Calculated properties

Task: estimate the HSE06 result for Bi$_{\mathrm{Cd}}$ in orthorhombic Ba2 Cd1 Se3 (Pnma, no. 62) (sublattice concentration 1/8).
Answer: computed widest gap near the Fermi level 1.795 eV and computed gap between filled and empty levels 0.000 eV

Task: estimate the PET-OMat-S (machine-learned potential) result for the (11-20) surface of CoCuSn2 (P-6m2) (10.0 Å film).
Answer: surface energy 1.02 J/m²

Q: What does mTASK give for a freestanding sheet of triclinic Br2 Cl1 In1 (P1, no. 1) (N = 2 layers)?
A: The ionization potential is 8.06 eV.

Task: estimate the r²SCAN result for Zr$_{\mathrm{Hf}}$ in tetragonal Al1 Fe2 Hf1 (P4/mmm, no. 123) (x_Zr = 25%) (remark: doubtful: the run may have ended in a false, metastable or unconverged electronic or spin state).
Answer: density of states within about 0.4 eV of the Fermi level 0.681 states/eV per atom, spin polarisation near the Fermi level -64.24 %, net spin moment of the cell 3.69 μB and largest spin moment on one atom 0.626 μB

Q: What does GFN1-xTB (tight binding) give for O$_{\mathrm{i}}^{0}$ in trigonal Nb2 S7 Te1 W2 (P3m1, no. 156) (supercell size: 36 atoms)?
A: The density of states within about 0.4 eV of the Fermi level is 0.582 states/eV per atom.

Task: estimate the MACE-MPA-0 (machine-learned potential) result for the (11-20) surface of YScCS (R3m) (8.9 Å film).
Answer: surface energy 1.60 J/m²

Task: estimate the HSE06+D3(BJ) result for Va$_{\mathrm{Se}}^{0}$ (site 2 of 3) in triclinic Hf2 S3 Se3 V1 (P1, no. 1) (36-atom cell, μ$_{i}$ = μ$_{i}$(pure element)) (remark: doubtful: it includes the strain energy of another functional's geometry).
Answer: formation energy 0.44 eV

Task: estimate the PET-OMAD-S+D3(BJ) (machine-learned potential) result for monoclinic Mo1 S3 Se1 Te2 W2 (Cm, no. 8).
Answer: shear modulus (Hill average) 50.43 GPa, Young's modulus (Hill average) 123.5 GPa, highest zone-centre vibration of the computed cell 410.7 cm⁻¹, energy of mixing from W2MoS4Te2 and W2MoSe4Te2 in the Cm structure -5.742 meV/atom and Poisson's ratio (Hill average) 0.224

Task: estimate the PBEsol result for Zn$_{\mathrm{Cu}}$ in β-CuCNS (P6$_{3}$mc, no. 186) (sublattice concentration 1/8).
Answer: substitution energy 1.38 eV

Q: What does LDA give for MAX-phase niobium gallium carbide?
A: The density of states within about 0.4 eV of the Fermi level is 0.408 states/eV per atom.

Task: estimate the PET-OMat-S (machine-learned potential) result for orthorhombic Ag1 Cu1 P2 Se2 (Pmc2$_{1}$, no. 26).
Answer: shear modulus (Hill average) 18.90 GPa, Young's modulus (Hill average) 51.08 GPa, highest zone-centre vibration of the computed cell 390.0 cm⁻¹, energy of mixing from CuPSe and AgPSe in the Pnma structure 15.51 meV/atom, Poisson's ratio (Hill average) 0.351 and longitudinal speed of sound in a polycrystal 4.056 km/s

Q: What does r²SCAN give for a trigonal Ga2 Ni1 Rh3(11$\bar{2}$0) slab (P$\bar{3}$m1, no. 164) (6.3 Å thick film)?
A: The spin polarisation near the Fermi level is -29.20 % and the largest spin moment on one atom is 1.122 μB.